Calculated properties

crystal	space group	system	functional	result
orthorhombic AgC2N3 (silver(I) dicyanamide)	Pnma	biaxial ε∥ = +1%, (001) plane	PBEsol	energy difference ΔE with respect to the unstrained lattice 0.127 meV per atom; average in-plane normal stress (+ tensile, − compressive) 0.190 GPa
ZnTe (zinc telluride)	-	+0.5% strain applied along the [111] axis	LDA+SOC	energy difference ΔE with respect to the unstrained lattice 0.181 meV per atom; stress along the uniaxial loading direction (positive for tension) 0.435 GPa